Calculated properties

titanium chromium carbide (TiCrC2) (space group R-3m), (11-20) surface, 5.9 Å film by r2SCAN+rVV10 (remark: doubtful: it includes the strain energy of another functional's geometry) → surface energy 3.25 J/m2
CdHgSTe(11-20) (space group R3m), 6.6 Å film by PBEsol → surface energy 0.23 J/m2
CuGaSSe(010) (space group Cc), 11.7 Å film by LDA (remark: doubtful: it includes the strain energy of another functional's geometry) → surface energy 0.57 J/m2
magnesium mercury zinc telluride (MgHgZnTe3) (space group P3m1), (11-20) surface, 4.5 Å film by PBEsol → surface energy 0.23 J/m2
magnesium zinc oxide (Mg3Zn2O5) (space group C2/m), (100) surface, 13.0 Å film by rigid-ion Morse (force field) → surface energy 2.77 J/m2
tin platinum selenide (SnPtSe4) (space group Imma), (110) surface, 8.2 Å film by r²SCAN (remark: doubtful: it includes the strain energy of another functional's geometry) → surface energy 0.47 J/m2
ferroelectric lithium tantalate(11-20) (space group R3c), 5.1 Å film by SevenNet-l3i5 (machine-learned potential) → surface energy 0.92 J/m2
rocksalt aluminum arsenide(110), 13.0 Å film by rSCAN (remark: doubtful: it includes the strain energy of another functional's geometry) → surface energy 0.73 J/m2
NaAgCl2 (space group P4/mmm), (110) surface, 11.0 Å film by r²SCAN (remark: doubtful: it includes the strain energy of another functional's geometry) → surface energy 0.20 J/m2
CdZn3S4 (space group P3m1), (11-20) surface, 3.9 Å film by PBE → surface energy 0.26 J/m2
palladium diarsenide (PdAs2) (space group Pa-3), (001) surface, 11.9 Å film by PBE (remark: doubtful: it includes the strain energy of another functional's geometry) → surface energy 0.87 J/m2
indium gallium arsenide (InGaAs2) (space group Pmn2_1), (100) surface, 4.2 Å film by PBE (remark: doubtful: it includes the strain energy of another functional's geometry) → surface energy 0.42 J/m2
ε-Au3In(100), 9.4 Å film by PBE (remark: doubtful: it includes the strain energy of another functional's geometry) → surface energy 0.71 J/m2
intermetallic Hf2Ti7(010) (space group Amm2), 6.8 Å film by PBE (remark: doubtful: it includes the strain energy of another functional's geometry) → surface energy 2.19 J/m2
intermetallic RuCuAl4(100) (space group P4/nmm), 8.3 Å film by PBE → surface energy 1.25 J/m2
Ge2Si2TiW(110) (space group F222), 6.2 Å film by PBEsol → surface energy 2.15 J/m2
NiAs-type CuSn(10-10), 3.6 Å film by PBEsol → surface energy 0.82 J/m2
rock-salt LaSe (space group Fm-3m), (001) surface, 12.2 Å film by PBE → surface energy 0.49 J/m2
iron cobalt boride (FeCoB2) (space group Pmn2_1), (100) surface, 6.0 Å film by PBEsol → surface energy 3.44 J/m2
titanium monosilicide (TiSi) (space group Cmmm), (100) surface, 10.8 Å film by LDA (remark: doubtful: it includes the strain energy of another functional's geometry) → surface energy 1.94 J/m2
intermetallic Li2MgAg4Zn(10-10) (space group R-3m), 6.6 Å film by r²SCAN (remark: doubtful: it includes the strain energy of another functional's geometry) → surface energy 0.93 J/m2
GaInN2 (space group R-3m), (10-10) surface, 4.5 Å film by PBE (remark: doubtful: it includes the strain energy of another functional's geometry) → surface energy 1.28 J/m2
rubidium fluoride (RbF) (space group Fm-3m), (001) surface, 10.9 Å film by LAK (remark: doubtful: it includes the strain energy of another functional's geometry) → surface energy 0.21 J/m2
tungsten molybdenum nitride (WMoN) (space group Imma), (110) surface, 7.4 Å film by PBEsol → surface energy 3.03 J/m2
intermetallic IrCuAl2(110) (space group Cmme), 6.5 Å film by PBE → surface energy 1.60 J/m2
Cu2Sb-type manganese aluminum germanide(100) (space group P4/nmm), 9.6 Å film by r²SCAN (remark: doubtful: it includes the strain energy of another functional's geometry) → surface energy 1.35 J/m2
gold indium telluride (AuInTe2) (space group P3m1), (11-20) surface, 9.1 Å film by PBE+D3(BJ) (remark: doubtful: it includes the strain energy of another functional's geometry) → surface energy 0.27 J/m2
tungsten titanium silicide (WTiSi2) (space group P-6m2), (010) surface, 5.9 Å film by LDA (remark: doubtful: it includes the strain energy of another functional's geometry) → surface energy 2.47 J/m2
alpha-tin(II) sulfide(110), 7.6 Å film by PET-OMat-S (machine-learned potential) → surface energy 0.28 J/m2
Cd3Se2S (space group Imm2), (100) surface, 6.5 Å film by PBE → surface energy 0.32 J/m2
gallium aluminum nitride (GaAl3N4) (space group P3m1), (11-20) surface, 4.7 Å film by PET-MAD-S 1.6+D3(BJ) (machine-learned potential) → surface energy 2.64 J/m2
PtPd2 (space group I4/mmm), (001) surface, 17.8 Å film by PET-OMat-S (machine-learned potential) → surface energy 1.58 J/m2